{"formula": "free pair of neutral chromium and molybdenum atoms", "case": "ΔE = E_pair − ΣE_atom, lowest electronic state identified", "xc": "scalar-relativistic CCSD(T)", "remark": "not checked against measurements", "interaction energy (0.3 Å apart) [eV]": 6828.1, "interaction energy (0.35 Å apart) [eV]": 4548.7, "interaction energy (0.4 Å apart) [eV]": 3165.1, "interaction energy (0.45 Å apart) [eV]": 2273.0, "interaction energy (0.6 Å apart) [eV]": 941.7, "interaction energy (0.7 Å apart) [eV]": 525.7}
{"formula": "gas-phase ion-pair formation e⁻ + AlH(OMe) → AlH⁺ + OCH3⁻ + e⁻", "xc": "ωB97M-V//ωB97X-D3(BJ)", "remark": "not checked against measurements", "thermochemical threshold energy at 0 K [eV]": 9.97}
{"formula": "clean Al(111)", "case": "N atom (bonded to 3 H, and to Al of the surface) of intact adsorbed NH3, θ = 0.91 nm⁻²", "xc": "RPBE ΔSCF on r2SCAN+rVV10 geometries", "remark": "its lab check passed, but had no case like this", "core-level N 1s binding energy (from the Fermi level, calibrated to one measured line) [eV]": 400.71}
{"formula": "Ge", "sg": "P63/mmc", "case": "Al on Ge's site at the I3 (T2) stacking fault on (0001), charge -1, relative to its site in the bulk", "xc": "PBEsol on rescaled r2SCAN geometries (VASP)", "remark": "not checked against measurements", "site energy (1.2 Å from the fault's middle, in hexagonal stacking) [eV]": 0.004, "site energy (2.1 Å from the fault's middle, in cubic stacking) [eV]": 0.000, "site energy (5.3 Å from the fault's middle, in hexagonal stacking) [eV]": 0.000}
{"formula": "reaction Ta(cyclo[CCHCHCHCH])* → Ta* + cyclo[CCHCHCHCH]* on N-terminated ε-TaN(10-11)", "xc": "RPBE//rev-vdW-DF2", "remark": "this method puts whole depositions too far uphill", "reaction energy (each species adsorbed separately) [eV]": 1.26}
{"formula": "gaseous Ru(PF3)4", "xc": "PBE0-D3(BJ)", "dipole moment [D]": 1.32, "HOMO energy [eV]": -7.09, "theoretical HOMO-LUMO gap [eV]": 3.82, "zero-point energy [kJ/mol]": 113.5, "standard entropy at 298 K [J/(mol K)]": 626, "harmonic wavenumber of the strongest infrared band [cm-1]": 910}
{"formula": "the aqueous cleavage of the Hf-N bond of Hf(NH2)3-NHHf(NH2)3 (a cluster model of a nitrogen-rich nitride of Hf) by water", "case": "3 further explicit waters, in pure water, hydrolysis", "xc": "r2SCAN-D4/SMD//B3LYP-D4", "remark": "this method missed its lab check; the metal has fewer neighbors than in many solids, so may react far more easily than its film; the metal may hold too few waters; ωB97M-V's barriers on metals are below measured ones; forms with a further bridge, which can be much lower, were left out", "Gibbs energy barrier at 25 °C (largest rise from the reactants or any minimum reached first) [kJ/mol]": 44.2, "log10 of the Eyring rate per bond in s⁻¹ (25 °C, in pure water)": 5.1}
{"formula": "self-trapped holes (peroxide, charge state +2) in amorphous In-Zn-O (In:Zn = 1:1)", "case": "mean over sites at the VBM, electron chemical potential at the CBM, referenced to the defect-free host film", "xc": "r2SCAN meta-GGA", "remark": "a learned potential made the glass; not checked against measurements, and a related check on crystals missed", "formation energy (charge +2) [eV]": 2.02}
{"formula": "zinc-blende SiGe", "case": "interstitial Cu, ordered phase of the alloy, minimum-energy defect configuration at each q", "xc": "HSE06 hybrid DFT", "remark": "not checked against measurements", "isotropic principal value of the elastic dipole (positive if it expands the crystal) (charge +1, Fermi level at the valence band top) [eV]": 4.2}
{"formula": "the reaction CH3CH2C* → CH3CHC* + H* on Al-terminated θ-CuAl2(001)", "xc": "RPBE//rev-vdW-DF2", "remark": "the surface itself rearranges", "activation barrier from the adsorbed reactant [eV]": 1.27}
{"formula": "gamma-CuBr", "sg": "No. 216", "xc": "r2SCAN+rVV10//rev-vdW-DF2", "remark": "not checked against measurements", "formation energy (from solid Cu and Br₂ gas) [eV/atom]": -0.46}
{"formula": "CCC_ads on molybdenum (111)", "xc": "rev-vdW-DF2", "remark": "this method missed its lab check; some starts fell apart, so it may be short-lived", "formation energy (against CH4(g) and H2(g)) [eV]": 3.77}
{"formula": "In-Ga-Zn oxide (amorphous, 1:3:2 metal atomic ratio)", "case": "O atom (of a hydroxyl; neighbours Ga at 1.91 Å (which has 4 O), Ga at 1.95 Å (4 O); H at 0.993 Å; 0.99 Å from the defect) at interstitial H (charge +1; as a hydroxyl; nearest metals Ga at 2.4 Å, Ga at 2.5 Å, Ga at 2.5 Å, Ga at 2.7 Å and In at 3.2 Å)", "xc": "r2SCAN meta-GGA", "remark": "such values missed their lab check; a learned potential made the glass", "quadrupole coupling C_Q of ¹⁷O [MHz]": 6.56, "field-gradient asymmetry η": 0.35}
{"formula": "gas-phase dissociative ionization e⁻ + MoO2Cl2(NMe3) → MoO2Cl2⁺ + NMe3 + 2 e⁻", "xc": "r2SCAN-D4//ωB97X-D3(BJ)", "remark": "not checked against measurements", "thermochemical threshold energy at 0 K [eV]": 12.23}
{"formula": "otherwise clean, siloxane-terminated (0001) surface of α-quartz SiO2 at an adsorbed HCl coverage of 4.9 nm⁻²", "case": "reaction HCl(g) → HCl(surface, split or whole), cell area 1.44 nm²", "xc": "rev-vdW-DF2//r2SCAN+rVV10", "remark": "not checked against measurements; a rebuilt layer, which a real surface needn't reach", "mean reaction energy (from zero up to this coverage) [eV]": -0.77, "mean reaction energy (from 3.5 per nm² up to this coverage) [eV]": -0.80}
{"formula": "sinoite (Si2N2O)", "case": "Si vacancy, charge -3, spin 1/2, about C1 symmetry, nucleus: Si with 2 O at 1.67 Å and 2 N at 1.67 to 1.74 Å, part of the defect, 1.67 Å from the atom with the most spin", "xc": "PBEsol on HSE06 geometries", "remark": "the isotropic part lacks core polarization", "isotropic ²⁹Si hyperfine coupling a [MHz]": 18.9, "axial ²⁹Si hyperfine coupling b (A∥ = a + 2b) [MHz]": -2.14}